Calculated properties

rhombohedral Li2NbBiO6 in R3, +4.5% equibiaxial strain in (0001) by optB88-vdW -> average volume per atom 13.2 Å³/atom
rhombohedral magnesium metasilicate in R3c, +1.2% equibiaxial strain in (0001) by PBE -> ε(0) 15.2; vs measured: unstrained MgSiO3 (phase not stated): static permittivity = 6 (ceramic, at 1 MHz)
Sn3Ge5S3Se5, sheet by PBE -> calculated Eg (direct) 1.171 eV
RbAgCuBr4 in P42/mmc, -1% biaxial strain in the (100) plane by PBEsol (remark: doubtful) -> N(E) within ~0.4 eV of EF 0.195 states/eV per atom
tetragonal Fe5Pt2Ni3 in P4/mmm, +1% equibiaxial strain in (001) by PBEsol -> lattice parameter a 2.618 Å, lattice parameter c 17.54 Å, ρ 11.68 g/cm3, average nearest-neighbor distance ⟨dNN⟩ 2.522 Å, minimum first-shell coordination distance d_min of Pt 2.618 Å, distance from platinum to the furthest atom in its first coordination sphere 2.654 Å
tetragonal NaSb in P4/mmm, constrained to the NaPb lattice by MACE-MPA-0 (machine-learned potential) -> compression modulus 21 GPa
hexagonal Y2InGaO6 in P-6m2, under 6 GPa pressure by MACE-MPA-0+D3(BJ) (machine-learned potential) -> average volume per atom 13.1 Å³/atom
hexagonal DyY in P-6m2, [0001] axis strained uniaxially by +1.6% by LDA -> calculated band-gap energy 0.00 eV
V2HfMoS8 in Cmmm by SCAN (remark: doubtful: it includes the strain energy of another functional's geometry) -> E_form -0.99 eV/atom
rhombohedral Mg2ZrGeO6 in R3 by LDA -> average volume per atom 10.3 Å³/atom
B-diniobium pentoxide in C2/c, [010] axis strained uniaxially by +2% by GLLB-SC -> direction-averaged hole mass mh (harmonic mean) 3.156 m0
CdZnTe2 in R3m, -3.6% biaxial strain in the (0001) plane, other dimensions held by WC -> me* 0.06 m0
hexagonal NaLiS2 in P6_3/mmc by LDA -> E_form -1.00 eV/atom
ZnSiN2 in P21/c, -0.5% biaxial strain in the (001) plane by LDA -> strain energy 0.588 meV atom⁻¹, average in-plane stress (σxx + σyy)/2 (tensile > 0) -1.787 GPa
triclinic NiTe2V2O10 in P-1 by PBE+U -> lattice parameter a 4.872 Å, b-axis lattice constant 6.425 Å, lattice parameter c 6.596 Å
HfSi2N4 in Cc by PBEsol (remark: doubtful: it includes the strain energy of another functional's geometry) -> E_form -1.28 eV/atom